According to r²SCAN, intermetallic CuAg$_{2}$Au$_{8}$ (C2/m) has an average Cu Bader charge of 0.44 e, an average Ag Bader charge of 0.26 e and an average Au Bader charge of -0.12 e.
At the r²SCAN level, Bi$_{2}$NdO$_{4}$Br (P4/mmm) shows an average Nd Bader charge of 2.26 e, an average Bi Bader charge of 1.87 e, an average O Bader charge of -1.32 e and an average Br Bader charge of -0.72 e.
According to r²SCAN, Al$_{3}$Cu$_{2}$NiHfY$_{2}$ (Amm2) has an average Y Bader charge of 1.59 e, an average Hf Bader charge of 1.40 e, an average Ni Bader charge of -2.89 e, an average Cu Bader charge of -1.81 e and an average Al Bader charge of 0.64 e.
At the r²SCAN level, Al$_{3}$Au$_{2}$IrTi$_{2}$Hf (Amm2) shows an average Hf Bader charge of 1.74 e, an average Ti Bader charge of 1.50 e, an average Ir Bader charge of -4.25 e, an average Au Bader charge of -2.93 e and an average Al Bader charge of 1.79 e.
According to r²SCAN, intermetallic MgPd$_{2}$Pt$_{5}$ (I4/mmm) has an average Mg Bader charge of 1.66 e, an average Pd Bader charge of 0.09 e and an average Pt Bader charge of -0.37 e.
At the r²SCAN level, intermetallic Nb$_{3}$W$_{13}$ (Amm2) shows an average Nb Bader charge of 0.72 e and an average W Bader charge of -0.17 e.
At the r²SCAN level, rock-salt RbF shows an average Rb Bader charge of 0.88 e and an average F Bader charge of -0.88 e.
According to r²SCAN, ZnBaB$_{2}$O$_{5}$ (C2) has an average Ba Bader charge of 1.67 e, an average Zn Bader charge of 1.35 e, an average B Bader charge of 2.41 e and an average O Bader charge of -1.57 e.
At the r2SCAN+rVV10 level, C$_{11}$H$_{13}$N$_{5}$ (C2/c) shows an average C Bader charge of 0.43 e, an average H Bader charge of 0.11 e and an average N Bader charge of -1.24 e.
At the r²SCAN level, SrZr2N3 (Immm) shows an average Sr Bader charge of 1.42 e, an average Zr Bader charge of 2.09 e and an average N Bader charge of -1.87 e.
At the r²SCAN level, the nickel iridium germanide NiIr$_{2}$Ge$_{3}$ (R-3c) shows an average Ni Bader charge of -0.02 e, an average Ir Bader charge of -0.73 e and an average Ge Bader charge of 0.50 e.
According to r²SCAN, intermetallic Ta$_{6}$Nb$_{3}$Au (P2$_{1}$/m) has an average Ta Bader charge of 0.19 e, an average Nb Bader charge of 0.16 e and an average Au Bader charge of -1.60 e.
According to r²SCAN, the cesium rhodium hydride Cs$_{3}$RhH$_{6}$ (Fm-3m) has an average Cs Bader charge of 0.79 e, an average Rh Bader charge of 0.19 e and an average H Bader charge of -0.43 e.
According to r²SCAN, CuIrS2 (R-3m) has an average Cu Bader charge of 0.40 e, an average Ir Bader charge of 0.62 e and an average S Bader charge of -0.51 e.
At the r2SCAN+U level, the cesium lithium plutonium bromide CsLiPuBr$_{5}$ (C2/c) shows an average Cs Bader charge of 0.87 e, an average Li Bader charge of 0.91 e, an average Pu Bader charge of 1.96 e and an average Br Bader charge of -0.75 e.
At the r2SCAN+rVV10 level, C$_{6}$H$_{10}$Ag$_{2}$I$_{2}$N$_{2}$S$_{2}$ (P-1) shows an average Ag Bader charge of 0.37 e, an average C Bader charge of 0.31 e, an average N Bader charge of -1.26 e, an average H Bader charge of 0.07 e, an average S Bader charge of 0.05 e and an average I Bader charge of -0.44 e.